Simulation summary

Within r²SCAN, KGeB₃ [R3̄m] is found to have an average volume per atom of 13 Å³/atom.